{"formula": "low-density amorphous structure of InGaZnO4 at 5.53 grams per cubic centimetre", "case": "Zn atom (bonded to 5 O; 3.47 Å from the defect) at interstitial H (charge -1; as H on metal; nearest metals Zn at 1.6 Å, Zn at 1.7 Å, In at 2.3 Å, Ga at 3.3 Å and Zn at 3.5 Å)", "xc": "LAK on r²SCAN geometries", "remark": "such values missed their lab check; a learned potential made the glass; usually not the lowest form at this charge", "⁶⁷Zn quadrupole coupling C_Q (eQV_zz/h) [MHz]": -28.0}